At the r²SCAN on HSE06 geometries level, H at an interstitial site complexed with H at an interstitial site in h-boron nitride (P63/mmc) (at the measured lattice, charge -1, spin 1/2, about C2h symmetry, nucleus: B with 1 H at 1.41 Å and 3 N at 1.49 to 1.50 Å, 1.41 Å from the atom with the most spin, mean of 2 alike) (remark: this charge is never the stable one) shows a ¹¹B quadrupolar coupling constant CQ of 1.46 MHz and a spin density integrated over the atom's Voronoi cell of 0.119 electrons.